Simulation summary

alpha-cesium tin iodide, under biaxial strain of -0.8% in the (111) plane by B3PW91 → theoretical band gap 1.10 eV